Calculated properties

According to ωB97M(2) with measured sublimation enthalpies and rev-vdW-DF2's formation energy of the solid, the reaction 2 Co(tmeda)Cl2(g) + 13 AlH3(N(CH3)3)(g) → Co2Al9(s) + 4 AlCl(g) + 13 N(CH3)3(g) + 4 C2H4(g) + 4 HCN(g) + 51/2 H2(g) (tmeda: tetramethylethylenediamine) (remark: the same calculation in ωB97M-V missed its lab check) has an enthalpy change of the reaction at 298 K of 11.58 eV.
At the CCSD(T) with measured sublimation enthalpies and rev-vdW-DF2's formation energy of the solid level, the reaction Cu(P(CH3)3)(acac)(g) + 7 AlH(CH3)2(g) → CuAl2(s) + Al(acac)(CH3)2(g) + 4 Al(CH3)3(g) + P(CH3)3(g) + 7/2 H2(g) (acac: acetylacetonate) shows an enthalpy change of the reaction at 298 K of -5.67 eV.
According to CCSD(T) with measured sublimation enthalpies and rev-vdW-DF2's formation energy of the solid, the reaction 2 Ni(CH2CHCH2)Cp(g) + 17/2 [AlH(CH3)2]2(g) → Ni2Al3(s) + 2 Al(CH2CHCH2)(CH3)2(g) + 2 AlCp(g) + 10 Al(CH3)3(g) + 17/2 H2(g) has an enthalpy change of the reaction at 298 K of 3.63 eV.
At the ωB97M(2) with measured sublimation enthalpies and rev-vdW-DF2's formation energy of the solid level, the reaction Co(tmeda)Cl2(g) + 3 SiH2I2(g) → CoSi2(s) + tmeda(g) + SiCl2(g) + 3 H2(g) + 3 I2(g) (tmeda: tetramethylethylenediamine) (remark: the same calculation in ωB97M-V missed its lab check) shows an enthalpy change of the reaction at 298 K of 4.23 eV.
At the ωB97M-V with measured sublimation enthalpies and rev-vdW-DF2's formation energy of the solid level, the reaction Sc(Me-amd)3(g) + 13/2 SiCl4(g) → ScSi(s) + 11/2 SiCl2(g) + 3 C2H2(g) + 6 HCN(g) + 15 HCl(g) (Me-amd: N,N'-dimethylacetamidinate) (remark: this method missed its lab check) shows an enthalpy change of the reaction at 298 K of 38.10 eV.
According to ωB97M(2) with measured sublimation enthalpies, the reaction Mo(CH2CHCH2)Cp(CO)2(g) + 16/3 O3(g) → Mo(s) + 8 CO2(g) + 2 CO(g) + 5 H2(g) (remark: the same calculation in ωB97M-V missed its lab check) has an enthalpy change of the reaction at 298 K of -42.43 eV.
According to ωB97M(2) with measured sublimation enthalpies and rev-vdW-DF2's formation energy of the solid, the reaction 5 AlH3(N(CH3)3)(g) + Ni(CH2CHCH2)2(g) → NiAl3(s) + 2 AlH2(CH2CHCH2)(g) + 5 N(CH3)3(g) + 11/2 H2(g) (remark: the same calculation in ωB97M-V missed its lab check) has an enthalpy change of the reaction at 298 K of 1.13 eV.
According to ωB97M(2) with measured sublimation enthalpies and rev-vdW-DF2's formation energy of the solid, the reaction Ru(dmbd)(CO)3(g) + AlH(CH3)2(g) → RuAl(s) + 25/14 CHCCCH(g) + 3 CO(g) + 5 H2(g) + 6/7 CH4(g) (dmbd: 2,3-dimethylbutadiene) (remark: the same calculation in ωB97M-V missed its lab check) has an enthalpy change of the reaction at 298 K of 8.74 eV.
At the CCSD(T) with measured sublimation enthalpies level, the reaction of WBr5(g) with 5/8 Si2H6(g) to give W(s), 5/4 SiBr4(g) and 15/8 H2(g) shows an enthalpy change of the reaction at 298 K of -3.58 eV.
At the ωB97M(2) with measured sublimation enthalpies level, the reaction 1/2 [Cu(iPr-amd)]2(g) + 1/2 N2O(g) → Cu(s) + CH3CH(CH3)NC(CH3)NC(CH3)CH3(g) + 1/2 N2(g) + 1/2 H2O(g) (iPr-amd: N,N'-diisopropylacetamidinate) (remark: the same calculation in ωB97M-V missed its lab check) shows an enthalpy change of the reaction at 298 K of -0.81 eV.
At the CCSD(T) with measured sublimation enthalpies level, the reaction Pt(MeCp)(CH3)3(g) + 41/4 O2(g) → Pt(s) + 9 CO2(g) + 11/2 H2(g) + 5/2 H2O(g) shows an enthalpy change of the reaction at 298 K of -44.64 eV.
At the ωB97M-V with measured sublimation enthalpies and rev-vdW-DF2's formation energy of the solid level, the reaction Mo((CH3)3CN)2(N(CH3)2)2(g) + 2 SiH4(g) → MoSi2(s) + 2 CH3C(CH2)CH3(g) + 2 CH3NCH2(g) + 6 H2(g) + N2(g) (remark: this method missed its lab check) shows an enthalpy change of the reaction at 298 K of -0.05 eV.
According to CCSD(T) with measured sublimation enthalpies, the reaction Ni(Me-amd)2(g) + 8 H2O(g) → Ni(s) + 4 CO2(g) + 4 HCN(g) + 15 H2(g) (Me-amd: N,N'-dimethylacetamidinate) has an enthalpy change of the reaction at 298 K of 8.19 eV.
At the CCSD(T) with measured sublimation enthalpies and rev-vdW-DF2's formation energy of the solid level, the reaction Al(CH3CH(CH2)CH3)3(g) + 3 Cu(P(CH3)3)Cp(g) → Cu3Al(s) + 3 CpH(g) + 3 CH3C(CH2)CH3(g) + 3 P(CH3)3(g) shows an enthalpy change of the reaction at 298 K of 1.91 eV.
At the ωB97M-V with measured sublimation enthalpies level, the reaction Ir(MeCp)(chd)(g) + 6 HCOOH(g) → Ir(s) + C6H6(g) + 12 CO(g) + 21/2 H2(g) (chd: 1,3-cyclohexadiene) (remark: this method missed its lab check) shows an enthalpy change of the reaction at 298 K of 8.97 eV.
According to ωB97M(2) with measured sublimation enthalpies and rev-vdW-DF2's formation energy of the solid, the reaction 5 Mo((CH3)3CN)2(N(CH3)2)2(g) + 3 SiH4(g) → Mo5Si3(s) + 10 CH3C(CH2)CH3(g) + 20 HCN(g) + 31 H2(g) (remark: the same calculation in ωB97M-V missed its lab check) has an enthalpy change of the reaction at 298 K of 28.89 eV.
At the ωB97M(2) with measured sublimation enthalpies and rev-vdW-DF2's formation energy of the solid level, the reaction 3 Ni(CH2CHCH2)2(g) + AlCl3(g) + 9/2 H2(g) → Ni3Al(s) + 6 CH3CHCH2(g) + 3 HCl(g) (remark: the same calculation in ωB97M-V missed its lab check) shows an enthalpy change of the reaction at 298 K of -0.13 eV.
At the CCSD(T) with measured sublimation enthalpies level, the reaction Rh(acac)(cod)(g) → Rh(s) + Hacac(g) + 4 C2H2(g) + 3/2 H2(g) (Hacac: acetylacetone (enol), acac: acetylacetonate, cod: 1,5-cyclooctadiene) shows an enthalpy change of the reaction at 298 K of 8.45 eV.
According to ωB97M(2) with measured sublimation enthalpies and rev-vdW-DF2's formation energy of the solid, the reaction Ni(iPr-dad)2(g) + 2 SiH3N(CH3)2(g) → NiSi2(s) + 2 iPr-dad(g) + 2 CH3CN(g) + 6 H2(g) (iPr-dad: 1,4-diisopropyl-1,4-diazabutadiene) (remark: the same calculation in ωB97M-V missed its lab check) has an enthalpy change of the reaction at 298 K of 1.87 eV.
At the CCSD(T) with measured sublimation enthalpies and rev-vdW-DF2's formation energy of the solid level, the reaction WCl5(g) + 9/2 SiH4(g) → WSi2(s) + 5/2 SiCl2(g) + 9 H2(g) shows an enthalpy change of the reaction at 298 K of -1.73 eV.
According to ωB97M(2) with measured sublimation enthalpies and rev-vdW-DF2's formation energy of the solid, the reaction TiCpCl3(g) + 4 SiH2Cl2(g) → TiSi2(s) + CpH(g) + 2 SiCl2(g) + 7 HCl(g) (remark: the same calculation in ωB97M-V missed its lab check) has an enthalpy change of the reaction at 298 K of 8.62 eV.